Computed values

compound & system & method & remark & result \\
\hline
biaxially strained Cl-covered Si(001)-(2×1), ε = +3.0% & reaction C (second layer) + Si (top layer) → C (top layer) + Si (second layer) (direct exchange between the top two layers; the two bonded atoms swap places directly, with no adatom or vacancy to help), 2.51 nm² simulation cell & HSE06-D3(BJ)//r2SCAN+rVV10 & not checked against measurements & barrier height 2.50 eV; ΔE‡_rev (referenced to an intermediate) 1.33 eV \\
a-SiO₂ with an OH site density of 4.1 sites/nm² & reaction O-H* + MoF6 → O-MoF5* + HF at a full inhibitor layer of bis(dimethylamino)dimethylsilane (bound by SiMe2(NMe2)2 + H* → SiC4H12N* + C2H7N; 2.1 per nm²), less one molecule per cell,, 1.45 nm² periodic slab model & optB88-vdW//r2SCAN+rVV10 & not checked against measurements; its electronic state is in doubt; one patch of a glass that a learned potential made; the reference layer relaxed to a lower form; the slab has a lower form & ETS − EIS, with the adsorbed state as initial state (IS) 1.09 eV \\